According to ωB97M-V//ωB97X-D3(BJ), gaseous CoF(CO) (name: carbonylfluorocobalt) (remark: not checked against measurements; the double hybrid and the other functionals disagree; spin-contaminated) has a vertical electron affinity EA_v of 1.20 eV and an anion vertical detachment energy of 1.69 eV. At the ωB97M-V//ωB97X-D3(BJ) level, gaseous CoF(NH2) (name: amidofluorocobalt) (remark: not checked against measurements) shows a VIE of 9.42 eV, a vertical electron affinity EA_v of 1.36 eV, an EA_ad of 1.47 eV and an anion vertical detachment energy of 1.61 eV. At the r²SCAN+rVV10 level, GaN, layered hexagonal, buckling suppressed by constraint, Lu dopant on 50% of cation sites (stress-free, one quasi-random Ga24Lu24N48 cell) (remark: not checked against measurements) shows a ΔE relative to wurtzite of 128.8 meV per formula unit. According to r²SCAN, a Ga atom (bonded to 4 O; 3.88 Å from the defect) at interstitial H (charge -1; as a hydroxyl; nearest metals In at 2.5 Å, In at 2.5 Å, In at 2.6 Å, Zn at 2.9 Å and Ga at 3.1 Å) in amorphous form of InGaZnO4 (remark: such values missed their lab check; a learned potential made the glass; metals trap two of the electrons, and in HSE06 such forms are almost never as stable as charge +1; includes a lasting rearrangement of the glass) has a nuclear quadrupole coupling constant C_Q of ⁷¹Ga of 12.0 MHz and a ηQ of 0.22.